| crystal | symmetry | system | method | remark | result |
|---|---|---|---|---|---|
| Mg-substituted BAs (F-43m, B-site dopant fraction 3.12%, dopant concentration 1.1×10²¹ cm⁻³) | - | regularly spaced neutral dopants, constrained to the pristine r2SCAN cell, no SO coupling | HSE06 on r2SCAN geometries | not checked against measurements | shift of the valence band edge on doping (aligned at the host's cores) 0.279 eV; spectral weight kept by the valence band edge 81 %; share of the valence band edge on Mg 1.9 %; shift of the conduction band edge on doping (aligned at the host's cores) 0.060 eV; spectral weight kept by the conduction band edge 95 %; share of the conduction band edge on Mg 0.7 % |
| O-covered Ir(111) (0.25 ML, fcc sites, 2×2) | - | Cl atom (bonded to 3 Ir of the surface) of reacted MoOCl4 (split into Cl3MoO (on Ir and O) and Cl (on Ir)), surface coverage 0.98 nm⁻² | r2SCAN+rVV10 | other products may be lower | shortest bond length Cl-Ir (to the surface) 2.45 Å; longest bond length Cl-Ir (to the surface) 2.54 Å; height above the adsorbate-free surface's top heavy atom 0.7 Å |
| tantalum(III) nitride | P-62m | K solute, chemical potentials bounded by the elemental phases or spontaneous vacancy formation, competing compounds not considered | optB86b-vdW on r2SCAN geometries | the same calculation in r2SCAN missed its lab check; may not be converged with the cell's size; this route is in doubt | equilibrium activation energy of diffusion by Ta vacancies, from its most stable site (Ta-rich) 7.04 eV; equilibrium activation energy of diffusion by Ta vacancies, from its most stable site (N-rich) 4.36 eV |
| AlN (P63mc) with C on 6.25% of the Al sites (3.0×10²¹ cm⁻³) | - | periodic array of neutral dopants, at the undoped r2SCAN lattice, site symmetry m, no spin-orbit coupling | LAK on r2SCAN geometries | not checked against measurements; other states lie between the host-like edges | calculated gap between the doped cell's filled and empty bands (at the sampled k-points) 1.905 eV |
| initially bare ZrN(100), after adsorbing 19.1 O per nm² | - | removal of one surface atom as ZrO2(g), 0.84 nm² cell | RPBE//r2SCAN+rVV10 | not checked against measurements; a rebuilt layer, which a real surface needn't reach; an upper bound; the slab may be too thin | removal energy (at the easiest site found, with any ligands taken from the surface) 6.49 eV |
| As2Se3 glass | - | one NH3 molecule, one amorphous cell, at the diffusion path's bottleneck, nearest atom 2.09 Å from its center in the gas-free matrix, minimum penetrant–matrix distance N–As 2.48 Å | transition-state theory on r2SCAN+rVV10 | not checked against measurements; a learned potential made the glass; a lower path may be missing; uncertain by an order of magnitude or more; a real film may be far more permeable | log10 of the permeability in mol/(m s Pa) (that cell's, dilute gas, 200 °C) -17.6; log10 of the permeability in mol/(m s Pa) (that cell's, dilute gas, 400 °C) -16.9 |
| ring opening of SiH2(SiH2)5 (an amorphous Si cluster model) by HF2⁻ in aqueous solution at the Si-Si bond of SiH2-SiH2 | - | extra explicit waters: 3, etchant: 1 M, mechanism: associative | r2SCAN-D4/SMD//B3LYP-D4 | this method missed its lab check; the change with temperature is unreliable | log10 of the Eyring rate per bond in s⁻¹ (80 °C, 1 mol/L of etchant) -2.7 |
| amorphous In-Zn-O with In:Zn = 5:1 | - | O atom (bonded to 3 In and 1 Zn; 2.60 Å from the defect) at an O vacancy holding two H (charge 0; as two H on metals; the missing O was bonded to 3 In; nearest metals In at 2.0 Å, In at 2.3 Å, In at 2.5 Å, Zn at 2.9 Å and In at 3.4 Å) | DFT (r2SCAN) | not checked against measurements; a learned potential made the glass; with the core hole its sign may differ | initial-state O 1s binding-energy shift (relative to its element's mean in the defect-free film) 0.27 eV; initial-state O 1s binding-energy shift (relative to the same atom without the defect) 0.23 eV |